Simulation summary

1. CO* on O-precovered Ru(10-15), 8.9 O nm⁻², 1.35 nm² cell: rev-vdW-DF2 (remark: the search may have missed a lower arrangement of the layer) shortest adsorbate-to-substrate C–Ru bond distance 1.91 Å, C–O bond length in the adsorbate 1.15 Å